Calculated properties

Task: estimate the r2SCAN result for B on Si's site with added H near the interface of SiO2 on Si0.75Ge0.25(001) strained to Si (in the Si$_{0.75}$Ge$_{0.25}$, 3.5 Å away from interface 1) (remark: one site in one model; not checked against measurements).
Answer: final-minus-initial energy of the passivation reaction, exchanging atoms with molecular H$_{2}$, at E$_{F}$ = E$_{v}$ + E$_{g}$/2 of Si$_{0.75}$Ge$_{0.25}$ 0.63 eV